Calculated properties

crystal; symmetry; theory; result
InNHF; P-3m1; HSE06+D3; net magnetic moment μ 0.0 μB per atom
Y9N11; P4/mmm; DFT-r2SCAN; K0 113 GPa
K8Zn4Ge4O15(O2); P21; DFT-HSE06; calculated lowest direct bandgap 4.62 eV
GaZr4Sn3Te2Se2; Pm; DFT-r2SCAN; net magnetic moment μ 0.0 μB per atom